Computed values

Ga vacancy near the interface of Al2O3 on GaN(0001), 0.8 Å deep in GaN from interface 1, the Ga-polar (0001) face of GaN in contact with Al2O3, coordinated by 3 N and 1 O
functional: HISS
remark: one site in one model; includes a wider rearrangement of the stack; not converged with the cell's size; a broken-symmetry spin state; the same calculation in HSE06 missed its lab check
U_eff (q = -1): 0.49 eV

H interstitial near the amorphous Al2O3/amorphous InGaZnO4 interface, distance to interface 1 = 2.1 Å, in a-InGaZnO4, CN(O) = 1 at q = +1, CN(Zn) = 1 at q = -1
functional: HISS
remark: one site in one model; the same calculation in HSE06 missed its lab check
U_eff (q = 0): -4.37 eV

N on O's site in amorphous Ga2O3, at an O site originally bonded to Ga at 1.86 Å, Ga at 1.90 Å, Ga at 1.92 Å
functional: r2SCAN
remark: a learned potential made the glass; not checked against measurements, and a related check on crystals missed; a single hole may be bound too weakly; one site in one model
effective electron–electron correlation energy U: 0.02 eV

C_i near the SiO2/4H-SiC(11-20) interface, at a depth of 2.2 Å in amorphous SiO2 from interface 1, first shell of 1 O + 1 Si for defect charge +2 and 1 O + 2 Si for -2
functional: HSE06
remark: one site in one model; includes a wider rearrangement of the stack; not converged with the cell's size; this method missed its lab check
U_eff (q = -1): 0.73 eV

molecular O2 at an interstitial site in a-Ga-Zn-O (Ga:Zn atomic ratio 1:5), void-edge site that at charge 0 holds triplet O2 bound end-on to Zn, O–Zn = 2.40 Å, distal O not bonded to a metal
functional: HISS
remark: a learned potential made the glass; not checked against measurements, and a related check on crystals missed; one site in one model
effective electron–electron correlation energy U: 0.42 eV

H interstitial near the amorphous ZrO2/amorphous SiO2 interface, distance to interface 1 = 0.8 Å, in a-SiO2, CN(O) = 1 at q = +1, CN(Zr) = 1 at q = -1
functional: HISS
remark: one site in one model; includes a wider rearrangement of the stack; the H stays a proton, with its electrons on the stack's own atoms; not converged with the cell's size; its depth differs with its charge; the same calculation in HSE06 missed its lab check
U_eff (q = 0): -2.21 eV

N_O defect in amorphous InGaZnO4, fourfold O site in the pristine host, with Zn at 1.91 Å and In at 2.09, 2.18 and 2.27 Å
functional: HISS
remark: a learned potential made the glass; not checked against measurements, and a related check on crystals missed; a single hole may be bound too weakly; one site in one model
effective electron–electron correlation energy U: 0.80 eV

oxygen interstitial defect in a-In-Ga-O, In/Ga = 1/2, site where the 0 charge state forms a peroxide anion, each O coordinated to two Ga, at 1.88 and 2.12 Å for one O and 2.00 and 2.01 Å for the other
functional: DD-PBE0
remark: a learned potential made the glass; not checked against measurements, and a related check on crystals missed; a single hole may be bound too weakly; one site in one model; includes a lasting rearrangement of the glass
effective electron–electron correlation energy U: -0.02 eV